Computed values

HSE06 (partly with r2SCAN force constants) + T-matrix and Boltzmann transport gives Gd on Ga's site in beta-Ga2O3 in C2/m (octahedral Ga site, neutral, 1e20 defects/cm³, 300 K, relaxation-time approximation) (remark: the same calculation in r2SCAN missed its lab check) a frequency at which the cumulative κL reaches 50% of its total of 2.1 THz and a phonon MFP Λ at κ_cum/κL = 50% of 45 nm.